Computed values

Q: What does hybrid DFT (HSE06) give for the titanium nitride Ti₄N [Pm-3m, cubic] (with the lattice vectors of Zr₄N)?
A: The calculated band gap is 0.00 eV.

Q: What does rSCAN give for Ba2Zn3 [P-3m1]?
A: The calculated band gap is 0.00 eV.

Q: What does hybrid DFT (HSE06) give for ordered Cd₀.₆Hg₀.₄Se [R3m, rhombohedral] (+1% (10-10) biaxial strain)?
A: The calculated band gap is 0.61 eV.

Task: estimate the HSE03+SOC result for intermetallic NbRuIrCo [Pmmm, orthorhombic] (+1.6% (001) biaxial strain).
Answer: calculated band gap 0.00 eV

Task: estimate the vdW-DF2 result for In₄NP₂As [Pmm2, orthorhombic].
Answer: calculated band gap 0.00 eV

Task: estimate the rVV10 result for Sb4Se3 [R-3m].
Answer: calculated band gap 0.00 eV

Task: estimate the hybrid DFT (HSE06) result for the indium gallium telluride In₂GaTe₃ [P-3m1, trigonal] (+1% (0001) biaxial strain).
Answer: calculated band gap 0.00 eV

Q: What does DFT (r2SCAN) give for Ti₆SeO₅ [P-62m, hexagonal] (+1% (10-10) biaxial strain)?
A: The calculated band gap is 0.00 eV.

Q: What does DFT (r2SCAN) give for K3LuBrCl5 [P1] (on the lattice of Rb3LuBrCl5)?
A: The calculated band gap is 5.39 eV.

Q: What does HSEsol give for ZnYPd2 [P4/mmm]?
A: The calculated band gap is 0.00 eV.

Q: What does DFT (r2SCAN) give for CaNa₂SiSTe₃ [Cm, monoclinic]?
A: The calculated band gap is 1.45 eV.

Task: estimate the hybrid DFT (HSE06) result for the barium copper silver oxide Ba₂Cu₃AgO₄ [C2/m, monoclinic] (at 4.5 GPa).
Answer: calculated band gap 2.94 eV